crystal	symmetry	system	method	result	experiment
TiTaSi4	C2/m, No. 12	-	r2SCAN meta-GGA	lattice constant a 13.80 Å; lattice constant b 3.528 Å; lattice constant c 7.166 Å; density 6.494 g/cm³; mean distance to the nearest neighbour 2.492 Å; β of the conventional cell 90.07 °	-
trisodium orthovanadate	I-42m, No. 121	Mo at the vanadium position, sublattice concentration 1/4	GGA-PBEsol	lattice constant a 5.117 Å; lattice constant c 9.163 Å; mean distance from the doped site to its 4 nearest neighbours 1.820 Å; change in volume per atom 1.333 %	-
Ni3CuAl4	R-3m, No. 166	Ga at the Al position (14-fold site), dopant: Ga, 25%	GGA-PBEsol	lattice constant a 4.079 Å; lattice constant c 20.00 Å; mean distance from the doped site to its 14 nearest neighbours 2.661 Å; change in volume per atom 0.193 %	-
Al3PAs2	Imm2	Te substituting for As, 1 in 10	GGA-PBE	lattice constant a 4.011 Å; lattice constant b 12.06 Å; lattice constant c 5.665 Å; mean distance from the doped site to its 4 nearest neighbours 2.711 Å; change in volume per atom 1.178 %	-
Nb3CP2	R32, No. 155	Se at the P position, sublattice concentration 1/8	GGA-PBEsol	lattice constant a 5.618 Å; lattice constant c 9.464 Å; mean distance from the doped site to its 6 nearest neighbours 2.527 Å; change in volume per atom 0.875 %	-
wurtzite zinc monoxide	-	-	GGA-PBEsol	lattice constant a 3.238 Å; lattice constant c 5.225 Å; density 5.698 g/cm³; mean distance to the nearest neighbour 1.973 Å; shortest distance between two atoms 1.973 Å	a = 3.249, c = 5.205 Å (wurtzite, synthetic), density 5606 kg/m³, or 5.606 g/cm³ (hexagonal, 293 K)
CsOs2O6	I4_1/amd, No. 141	K at the Cs position, sublattice concentration 1/4	GGA-PBEsol	lattice constant a 7.177 Å; lattice constant c 10.15 Å; mean distance from the doped site to its 6 nearest neighbours 3.104 Å; change in volume per atom -0.643 %	-
Hf2ZrTiN4	P2/m, No. 10	-	GGA-PBE	lattice constant a 5.509 Å; lattice constant b 3.176 Å; lattice constant c 5.510 Å	-